Compound & Symmetry & System & Functional & Remark & Result \\
\hline
wurtzite CdS & P63mc & interstitial O & DD-RSH-CAM & a lower state may be missing; this method missed its lab check & highest thermodynamically stable charge state 1 e; lowest stable charge state 0.00 e \\
GaSb-I & - & As at the Ga position (As$_{Ga}$) & HSE06 hybrid DFT & - & nearest-neighbour distance d$_{NN}$ of As (neighbour: Sb), charge +2 2.70 Å; magnitude of the As displacement from its lattice site for defect charge +2 0.04 Å \\
polar orthorhombic ZrO$_2$ & - & Mo at the Zr position (Mo$_{Zr}$), using elemental reference phases for the atomic chemical potentials & HSE06 hybrid DFT & a hybrid suits this metal reservoir poorly; not checked against measurements & E$_f$(q = -2, E$_F$ = E$_{VBM}$) 14.55 eV; E$_f$(q = -3, E$_F$ = E$_{VBM}$) 19.76 eV; E$_f$(q = -4, E$_F$ = E$_{VBM}$) 25.05 eV \\
Ruddlesden-Popper Sr2TiO4 with 2 Ba for Sr in 4 formula units & - & lowest arrangement found, stress-free, space group Pmma, the ideal Ruddlesden-Popper cell's axes a ≤ b, single domain at 0 K and fixed strain & r2SCAN+rVV10 with PBEsol's Born charges and ε∞ & this method missed its lab check & large-signal permittivity along b over ±1 MV/cm 91.9; b-axis polarisation at 1 MV/cm relative to zero field 8.05 μC cm⁻²; stored energy density ∫E dP from 0 to 1 MV/cm along b 3.75 J/cm³ \\
perovskite CaTiO$_3$ with 2 Ta substituting for Ti and 1 Ca vacancy per 8 formula units & - & most stable configuration found, fully relaxed, P1 symmetry, pseudocubic a ≤ b ≤ c, clamped single-domain values at 0 K & r2SCAN+rVV10 with PBEsol's Born charges and ε∞ & this method missed its lab check; the cell is polar, so this may be a frozen ferroelectric's response; r2SCAN+rVV10 overestimates undoped CaTiO3's permittivity & lowest principal static k-value 52.7; middle principal value of the diagonalised static permittivity tensor 106; max. principal static k-value 119 \\
hydroxylated monoclinic HfO2(-111), with 2.3 terminal OH and 2.3 bridging OH per nm² & - & band of the rock of CH3 bonded to N (the 2nd highest in wavenumber of 3 such; one mode per cell) at the reacting site after the step O-H* + SiMe2(NMe2)2 → O-SiMe2(NMe2)* + HNMe2, 1.3 nm² cell & rev-vdW-DF2 & such values missed their lab check in r2SCAN+rVV10; the product may have lower forms & wave number (harmonic) 1148 cm-1 \\
amorphous mixed oxide of indium, gallium and zinc in the atomic proportions 5:1:6 & - & In atom (neighbours O at 2.08, 2.13, 2.18, 2.26, 2.28 and 2.44 Å; nearest metal In at 3.17 Å; 1.74 Å from the defect) at an O vacancy (charge +2; the missing O was bonded to 4 In; nearest metals In at 1.7 Å, In at 2.1 Å, In at 2.3 Å, In at 2.5 Å and Zn at 3.2 Å) & r2SCAN ΔSCF & not checked against measurements; a learned potential made the glass; includes a lasting rearrangement of the glass; without the cell's charged background, about 0.2 eV higher per unit of positive charge & XPS chemical shift ΔE$_b$ of the In 3d level relative to its mean in the defect-free film 0.17 eV \\
polar orthorhombic (Pca21) Hf0.5Zr0.5O2 with Sc on 6.25% of the cation sites and compensating vacancies on 1.56% of the O sites & - & (001) film at +1% biaxial strain, one quasi-random Hf15Zr15Sc2O63 cell & r2SCAN meta-GGA & not checked against measurements & a-axis lattice parameter 5.309 Å; cell length b 5.101 Å; c-axis lattice parameter 5.059 Å \\
aqueous oxidation of the Si-H bond of Si(OSiH3)3-H (a cluster model of silicon's native oxide) by peracetic acid & - & explicit solvation by 3 extra waters, 1 molar etchant, oxidation in more than one elementary step & B3LYP-D4/C-PCM & this method missed its lab check & increase in Gibbs energy at 25 °C across the pair of points setting the barrier in ωB97M-V 95.9 kJ/mol \\
CsCl-type RuAl(110) / 4 atomic planes of hcp Ti(0001) / CsCl-type RuAl(110) junction & - & lowest layer named first, shared in-plane supercell holding 6:10:6 surface cells, peak strain 1.1%, angle between close-packed rows across the lower interface 19°, across the upper 19° & DFT (PBEsol) & the same calculation in r2SCAN missed its lab check; an idealized interface & Dupré work of adhesion W$_A$ between Ti and the RuAl on top of it 4.77 J m⁻² \\
the gas-phase reaction BH2(OtBu) → BH + tBuOH & - & - & r2SCAN-D4//PBE0-D3(BJ) & not checked against measurements; the saddle lies below the separated products & ΔH^‡(298 K), single step 435.7 kJ/mol \\
three-coordinated Si defect (2 × Si, 1 × O neighbors) near the interface of Si(001) with a SiO$_2$/HfO$_2$ stack, SiO$_2$ next to the Si & - & 0.5 Å into the Si from interface 4, the lower (001) face of Si against SiO2, total charge +1, reaction: Si-H → bare Si + H in a nearby bond & HISS + transition-state theory with a kT/h prefactor & one path at one site in one model; the same calculation in HSE06 missed its lab check & decadic logarithm of the ZPVE-corrected rate constant of the reverse reaction in s⁻¹ at 125 °C 0.3; decadic logarithm of the ZPVE-corrected rate constant of the reverse reaction in s⁻¹ at 400 °C 5.7 \\
bare Si(100), with buckled dimers (p(2×2)) & - & C atom (in C2H5S; bonded to 3 H and C) of reacted EtSH (split into C2H5S (on Si) and H (on Si)), coverage 0.85 per nm² & r2SCAN ΔSCF on r2SCAN+rVV10 geometries & not checked against measurements; other products may be lower & C 1s BE shift referenced to C with 3 H and one C as bonded neighbours in ethanethiol vapour -0.83 eV; initial-state part of the C 1s shift (relative to C bonded to 3 H and C in gaseous EtSH) 0.53 eV; final-state (screening) part of the C 1s shift (relative to C bonded to 3 H and C in gaseous EtSH) -1.36 eV \\
O vacancy near the interface of SiO$_2$ on Si$_3$N$_4$ & - & 0.4 Å from interface 1 in a-SiO$_2$, coordinated by 2 Si, E$_F$ at the a-Si$_3$N$_4$ VBM, chemical potential referenced to O$_2$ molecules & HISS & one site in one model; not checked against measurements & E$_{form}$(q = +1) 5.68 eV; E$_{form}$(q = 0) 5.67 eV \\
gas-phase dissociative ionization e⁻ + Ru(CO)4(SMe2) → Ru(CO)4 + Me2S⁺ + 2 e⁻ & - & - & r2SCAN-D4//ωB97X-D3(BJ) & not checked against measurements & thermodynamic threshold (T = 0 K) 9.56 eV \\
amorphous InGaZnO$_4$ generated with a cooling rate of 3 K/ps & - & O atom (bonded to 1 In, 1 Ga and 1 Zn; to 1 In, 1 Ga and 2 Zn without the defect; 3.38 Å from the defect) at an O vacancy holding one H (charge +1; as H on metal; the missing O was bonded to 2 Ga and 2 Zn; nearest metals Zn at 1.6 Å, Zn at 2.2 Å, Ga at 2.3 Å, Ga at 2.6 Å and Ga at 3.5 Å) & LAK on r2SCAN geometries & such values missed their lab check; a learned potential made the glass & ¹⁷O quadrupolar coupling constant C_Q 3.18 MHz \\